Computed values

When Cs2TiF4Cl2 (C2/m) is calculated with PBEsol, the formation energy from the elements is -2.84 eV atom⁻¹.